Computed values

Calculations on the (10-10) surface of RhPdAs (P-62m, #189) (5.6 Å thick layer) with mBEEF yield a density of states within about 0.2 eV of the Fermi level of 0.411 states/eV per atom. With LDA+SOC, we obtain for the (010) surface of gallium (Cmcm, #63) (16.0 Å thick layer) a density of states within about 0.2 eV of the Fermi level of 0.392 states/eV per atom. With HISS, we obtain for the (001) surface of BaPtGa (P213, #198) (13.6 Å thick layer) a density of states within about 0.2 eV of the Fermi level of 0.459 states/eV per atom. Calculations on the (10-10) surface of ZrV2 (P63/mmc) (8.9 Å film) with vdW-DF2 yield a density of states within about 0.2 eV of the Fermi level of 1.497 states/eV per atom. Calculations on Ru2CoAg (P3m1, #156) with AM05 yield a density of states within about 0.2 eV of the Fermi level of 0.889 states/eV per atom, a mean Fermi velocity of 3.786 10⁵ m/s, a spin polarisation near the Fermi level of -1.20 % and a largest spin moment on one atom of 1.388 μB. With LDA, we obtain for the (001) surface of vanadium monoboride (Pnma, #62) (8.5 Å thick layer) a density of states within about 0.2 eV of the Fermi level of 0.667 states/eV per atom. Calculations on the (110) surface of Ti2Fe (I4/mmm, #139) (12.5 Å thick layer) with rev-vdW-DF2 yield a density of states within about 0.2 eV of the Fermi level of 0.981 states/eV per atom. With PBEsol, we obtain for the (001) surface of Ba4Sr2Ca3 (C2/m, #12) (9.9 Å thick layer) a density of states within about 0.2 eV of the Fermi level of 1.524 states/eV per atom. Calculations on the (100) surface of Ti4Nb2CN5 (C2/m) (9.1 Å film) with r2SCAN yield a density of states within about 0.2 eV of the Fermi level of 0.444 states/eV per atom. Calculations on PrCoGe3 (I4mm, #107) with HSEsol yield a density of states within about 0.2 eV of the Fermi level of 0.271 states/eV per atom, a spin polarisation near the Fermi level of 4.00 % and a largest spin moment on one atom of 2.015 μB. With HISS, we obtain for L12 TaRh3 (Pm-3m) a density of states within about 0.2 eV of the Fermi level of 0.303 states/eV per atom and a mean Fermi velocity of 7.304 10⁵ m/s. With BEEF-vdW, we obtain for Ta3Mo (P21/m, #11) a density of states within about 0.2 eV of the Fermi level of 0.914 states/eV per atom. Calculations on Ag8Al (I4/mmm, #139) with optB88-vdW yield a density of states within about 0.2 eV of the Fermi level of 0.270 states/eV per atom. Calculations on the (10-11) surface of Cr2Pd2C (R-3m, #166) (4.8 Å thick layer) with r²SCAN+rVV10 (remark: doubtful: the run may have ended in a false, metastable or unconverged electronic or spin state) yield a density of states within about 0.2 eV of the Fermi level of 0.888 states/eV per atom, a spin polarisation near the Fermi level of 39.74 % and a largest spin moment on one atom of 2.621 μB. Calculations on Nb5Se4 (I4/m, #87) with MS0 yield a density of states within about 0.2 eV of the Fermi level of 0.501 states/eV per atom. With PBEsol, we obtain for the (110) surface of Mg4Sc3Ag (P4/mmm, #123) (9.8 Å thick layer) a density of states within about 0.2 eV of the Fermi level of 1.094 states/eV per atom. Calculations on a 2D form of Li2OsCl6 (R-3, #148) (thickness of 2 layers) with LDA yield a density of states within about 0.2 eV of the Fermi level of 0.642 states/eV per atom, a spin polarisation near the Fermi level of -97.20 % and a largest spin moment on one atom of 1.381 μB. Calculations on the (10-10) surface of Zr6PdTe2 (P-62m, #189) (6.7 Å thick layer) with PBEsol yield a density of states within about 0.2 eV of the Fermi level of 1.543 states/eV per atom. With HSE06, we obtain for the (110) surface of Ba4CaZn (P4/mmm) (8.7 Å film) a density of states within about 0.2 eV of the Fermi level of 0.938 states/eV per atom. Calculations on the (110) surface of TiVCrMn (P4mm, #99) (10.2 Å thick layer) with SG4 yield a density of states within about 0.2 eV of the Fermi level of 1.266 states/eV per atom. With PBEsol+U+SOC, we obtain for TmPtSb (F-43m, #216) a density of states within about 0.2 eV of the Fermi level of 0.913 states/eV per atom, a largest spin moment on one atom of 1.766 μB and a largest orbital moment on one atom, in size of 1.921 μB. Calculations on the (100) surface of CoPt8 (I4/mmm) (4.1 Å film) with r2SCAN yield a density of states within about 0.2 eV of the Fermi level of 1.093 states/eV per atom and a largest spin moment on one atom of 2.279 μB. Calculations on the (101) surface of ScTi2Fe3 (P4/mmm, #123) (11.2 Å thick layer) with r2SCAN (remark: doubtful) yield a density of states within about 0.2 eV of the Fermi level of 0.708 states/eV per atom, a spin polarisation near the Fermi level of -38.01 % and a largest spin moment on one atom of 2.933 μB. Calculations on the (101) surface of Ag4Al3 (I4/mmm) (8.5 Å film) with TM yield a density of states within about 0.2 eV of the Fermi level of 0.349 states/eV per atom.